MoSi2 [P4/mmm] (on the lattice of FeSi2) was studied in PBEsol, where its electronic DOS in a window of about ±0.2 eV centered on the Fermi energy equals 0.654 states/eV per atom and its mean Fermi speed equals 3.831 10⁵ m/s.